Computed values

At the r2SCAN+rVV10 level, the (0001) surface of Al1 Ga1 S3 (P-3m1) shows a surface energy of 0.13 J/m2.

At the r²SCAN level, N20 Ta1 Ti8 W11 (Pm) shows a volume of 9.9 Å³/atom.

At the r²SCAN level, the (102) surface of Ba1 Ir1 Te3 (Pnma) shows a surface energy of 0.48 J/m2.

At the r²SCAN level, Bi1 Ni2 Sb1 (P-6m2) shows a shear modulus of 49 GPa and a Young's modulus of 128 GPa.

At the QSGW level, chalcopyrite ZnGeAs2 shows a calculated band gap of 1.29 eV. Experimentally, it has a band gap of 1.15 eV (chalcopyrite, 300 K).

According to r²SCAN, Sr3MgHfSi3O12 (Ia-3) has a formation energy of -3.29 eV/atom.

At the r2SCAN+rVV10 level, Br1 F2 In1 (I4_1/amd) shows a calculated band gap of 3.27 eV.

According to r²SCAN, the (110) surface of Nb3V5O20 (P4) (remark: a learned potential puts a cut that couldn't be used 0.47 J/m² lower) has a semilocal ionisation energy of 8.17 eV and a semilocal electron affinity of 6.24 eV.

According to r²SCAN, Ge1 La2 O1 Sc2 Sn1 (C2/m) has a magnetic moment of 0.25 μB/atom.

At the r²SCAN level, Cu1 Ge2 N3 (Cmc2_1) shows a volume of 11.2 Å³/atom.

According to r²SCAN, B1 NbC has a density of 7.74 g/cm³, an energy above competing phases of 8 meV/atom, a cohesive energy of 7.65 eV/atom and a states at Fermi level of 0.35 per eV per atom. Experimentally, it has a density of 7.82 g/cm³ (cubic, theoretical (fully dense)) and a cohesive energy of 1570 kJ/mol (B1).

According to r2SCAN+U, Bi1 La1 O3 (C2/m) has a shear modulus of 31 GPa and a Young's modulus of 79 GPa.

According to a learned potential, in random cells that it relaxed and DFT didn't, Li2Mg2W2O9 (P3c1) (pair: Li Mg) has an ordering energy by a learned potential, in cells that it relaxed and DFT didn't of 4 meV per atom.

At the G₀W₀@r2SCAN level, Ca1 Cd1 P2 S6 (C2) shows a calculated band gap by G0W0 of 4.10 eV.

According to BEEF-vdW, Na1 Pd7 (P6_3/mmc) (remark: the magnetic order is undecided) has a largest atomic moment of 0.30 μB, a magnetisation of 0.17 T, a size of the spin polarisation at Fermi level of 36 % and a lead of parallel spins over the best other order of 3 meV per magnetic atom.

At the r²SCAN level, Cu1 S2 Ta1 (P-3m1) shows a magnetic moment of 0.00 μB/atom.